{"compound": "gas-phase reaction MoO2Cl2(NH3) → MoO2Cl2 + NH3", "method": "a collision-limit estimate on ωB97M(2)//PBE0-D3(BJ)", "remark": "not checked against measurements", "log10 of an upper bound on the high-pressure rate constant in s⁻¹ at 200 °C": 10.0, "log10 of an upper bound on the high-pressure rate constant in s⁻¹ at 300 °C": 11.3, "log10 of an upper bound on the high-pressure rate constant in s⁻¹ at 400 °C": 12.1}
{"compound": "gas-phase reaction ScCl3(NCMe) → ScCl3 + MeCN", "system": "NCMe: acetonitrile", "method": "a collision-limit estimate on PBE0-D3(BJ)", "remark": "not checked against measurements", "log10 of an upper bound on the high-pressure rate constant in s⁻¹ at 200 °C": 2.7, "log10 of an upper bound on the high-pressure rate constant in s⁻¹ at 300 °C": 5.2, "log10 of an upper bound on the high-pressure rate constant in s⁻¹ at 400 °C": 7.0}